According to DFT (r2SCAN), the (110) surface of N1 Sc1 Zr3 in Pm-3m (top layer a half layer of Zr, then ScZrN) has an outer atoms move out from slab middle (Zr) of -0.16 Å.
At the DFT (r2SCAN) level, the (10-10) surface of Cu1 Si1 Tm1 in P63/mmc (top layer a half layer of Tm, then CuSi) shows an outer atoms move out from slab middle (Tm) of -0.23 Å.